First-principles data

## B(CH3)(NH2)2 + NH3 → B(NH2)3 + CH4 (gas-phase protonolysis)
ωB97M-V//ωB97X-D3(BJ) results
remark: this method missed its lab check on activation energies
activation enthalpy ΔH‡ at 298 K for the singlet pathway from isolated reactants: 203.6 kJ/mol

## GaAs [F-43m], Sb on As's site at the As core of the Lomer edge dislocation, Burgers vector 1/2⟨110⟩, line along ⟨110⟩, glide plane (001), core structure: 5/7 ring, one defect per 16.0 Å of line
HSE06 on r²SCAN geometries results
remark: the same calculation in r2SCAN missed its lab check in Si; the crystal between the cell's cores is strongly sheared
dislocation binding energy of the defect with charge 0, positive if attractive: 0.40 eV

## complex of one oxygen vacancy and 2 fluorine atoms near the a-ZrO2/a-Al2O3 interface, 0.1 Å into the amorphous Al2O3 from interface 1
HISS results
remark: one site in one model; the defect moves or rebonds away from this site; a lower structure may be missing; its depth differs with its charge; not checked against measurements
energy of reaction for passivation, atoms referenced to F2 molecules, Fermi energy at midgap of a-ZrO2 (negative = exothermic): -6.00 eV
passivation energy by reaction with 2 HF molecules and release of H2, negative if exothermic, Fermi level at midgap of amorphous ZrO2: 0.08 eV

## indium gallium oxide (amorphous, 1 In per 2 Ga), O atom (bonded to 2 In and 1 Ga; 3.40 Å from the defect) at interstitial H (charge +1; as a hydroxyl; nearest metals Ga at 2.4 Å, Ga at 2.5 Å, In at 3.0 Å, Ga at 3.2 Å and Ga at 3.3 Å)
LAK on r²SCAN geometries results
remark: such values missed their lab check; a learned potential made the glass; includes a lasting rearrangement of the glass
nuclear quadrupole coupling constant C_Q of ¹⁷O: -4.23 MHz